Computed values

InGaZnO₄ in a low-density amorphous state at 4.75 g/cm³, O atom (bonded to 1 In, 1 Ga and 1 Zn; 3.89 Å from the defect) at interstitial H (charge -1; as a hydroxyl; nearest metals Zn at 2.4 Å, In at 2.7 Å, In at 2.8 Å, Zn at 2.9 Å and In at 2.9 Å) by r²SCAN (remark: such values missed their lab check; a learned potential made the glass; metals trap two of the electrons, and in HSE06 such forms are almost never as stable as charge +1; includes a lasting rearrangement of the glass) → quadrupole coupling C_Q of ¹⁷O 4.67 MHz, field-gradient asymmetry η 0.37
zinc-blende InAs (space group F-43m), Ba on In's site by r2SCAN+rVV10 with HSE06 band edges (remark: this method missed its lab check) → highest stable charge 1 e, lowest stable charge 0.00 e